Simulation summary

With HSE06 on r2SCAN geometries, we obtain for an In atom (bonded to 5 O at 2.09 to 2.20 Å) in amorphous 10:1:1 indium-gallium-zinc oxide (quenched structure 6, no defects) (remark: such values missed their lab check, which had only other elements; a learned potential made the glass) a C_Q (e²qQ/h) of ¹¹⁵In of 281 MHz.
With HSE06 on r2SCAN geometries, we obtain for an In atom (bonded to 6 O at 2.10 to 2.25 Å) in amorphous In-Ga oxide (In:Ga = 1:1) (defect-free, quenched sample 7) (remark: such values missed their lab check, which had only other elements; a learned potential made the glass) a C_Q (e²qQ/h) of ¹¹⁵In of 64 MHz.